Simulation summary

compound	system	theory	remark	Bader charge of the reacting O atom at the transition state [e]	Bader charge of the reacting H atom at the transition state [e]	Bader charge of the reacting Mo atom at the transition state [e]	Bader charge of the reacting Cl atom at the transition state [e]
amorphous SiO2 with 4.1 OH/nm²	reaction O-H* + MoCl5 → O-MoCl4* + HCl at a full inhibitor layer of (3-aminopropyl)triethoxysilane (bound by APTES + H* → SiC7H18NO2* + C2H6O; 1.4 per nm²), less one molecule per cell,, 1.45 nm² cell	r2SCAN+rVV10	an unconfirmed saddle; one patch of a glass that a learned potential made; the slab has a lower form	-1.35	0.51	2.19	-0.51